DFT results

* Ca3Hg2 in P4/mbm, r²SCAN geometry: LAK Sharvin conductance per unit area through the (001) plane 0.445 ×10¹⁵ S/m², Sharvin conductance per unit area through the (100) plane 0.413 ×10¹⁵ S/m², Sharvin conductance per unit area through the (110) plane 0.428 ×10¹⁵ S/m², Sharvin conductance per unit area through the (101) plane 0.468 ×10¹⁵ S/m², Sharvin conductance per unit area through the (111) plane 0.476 ×10¹⁵ S/m²